Simulation summary

Ba3LaY2Te6 (C2/m) | r2SCAN+rVV10 | Te 5s orbital occupancy per atom 1.7 | band center ε_5s − EF of occupied Te states -12.13 eV | Te 5p orbital occupancy per atom 4.9 | band center ε_5p − EF of occupied Te states -3.85 eV
MgPd2F8 (C2/m) | r2SCAN meta-GGA | Pd 4d orbital occupancy per atom 7.9 | normalized first moment of the occupied Pd 4d projected density of states about the VBM -2.52 eV | F 2p orbital occupancy per atom 5.6 | normalized first moment of the occupied F 2p projected density of states about the VBM -3.15 eV
CaMgTaN3 (P21/m) | r2SCAN meta-GGA | Ta 5d orbital occupancy per atom 2.7 | normalized first moment of the occupied Ta 5d projected density of states about the VBM -3.48 eV | N 2p orbital occupancy per atom 4.5 | normalized first moment of the occupied N 2p projected density of states about the VBM -2.39 eV
ZrTi2Ni4As4 (Pm) | r2SCAN meta-GGA | Zr 4d orbital occupancy per atom 3.3 | band center ε_4d − EF of occupied Zr states -3.11 eV | Ti 3d orbital occupancy per atom 3.0 | band center ε_3d − EF of occupied Ti states -2.31 eV | Ni 3d orbital occupancy per atom 8.9 | band center ε_3d − EF of occupied Ni states -2.34 eV
CsRbIn2Br8 (I-4) | r2SCAN+rVV10 | Cs 5p orbital occupancy per atom 6.0 | normalized first moment of the occupied Cs 5p projected density of states about the VBM -6.21 eV | Rb 4p orbital occupancy per atom 6.0 | normalized first moment of the occupied Rb 4p projected density of states about the VBM -8.97 eV | In 5s orbital occupancy per atom 0.9 | normalized first moment of the occupied In 5s projected density of states about the VBM -5.52 eV
CoPd3In2Se6 (P-3m1) | r2SCAN meta-GGA | In 5p orbital occupancy per atom 1.3 | Se 4p orbital occupancy per atom 4.4 | band center ε_4p − EF of occupied Se states -3.67 eV
Ba3Rh3Sn (Cmcm) | r2SCAN meta-GGA | Ba 5p orbital occupancy per atom 6.0 | band center ε_5p − EF of occupied Ba states -13.68 eV | Rh 4d orbital occupancy per atom 8.7 | band center ε_4d − EF of occupied Rh states -1.82 eV | Sn 5s orbital occupancy per atom 1.6 | band center ε_5s − EF of occupied Sn states -7.63 eV
Cu4SnP10 (R3m) | r2SCAN meta-GGA | P 3p orbital occupancy per atom 3.6 | normalized first moment of the occupied P 3p projected density of states about the VBM -4.38 eV
Sc3CoBi (P21/m) | r2SCAN meta-GGA | Bi 6p orbital occupancy per atom 4.1 | band center ε_6p − EF of occupied Bi states -3.00 eV
Pd3Cu3In2 (Pmmm) | r2SCAN meta-GGA | In 5p orbital occupancy per atom 2.2 | band center ε_5p − EF of occupied In states -4.06 eV
Nb2SeS3 (P3m1) | r2SCAN+rVV10 | Nb 4d orbital occupancy per atom 4.0 | Se 4p orbital occupancy per atom 4.3 | band center ε_4p − EF of occupied Se states -2.88 eV | S 3p orbital occupancy per atom 4.4 | band center ε_3p − EF of occupied S states -3.28 eV
PdAs3 (Im-3) | r2SCAN meta-GGA | Pd 4d orbital occupancy per atom 9.0 | band center ε_4d − EF of occupied Pd states -4.19 eV | As 4s orbital occupancy per atom 1.7 | band center ε_4s − EF of occupied As states -11.37 eV | As 4p orbital occupancy per atom 3.3 | band center ε_4p − EF of occupied As states -4.05 eV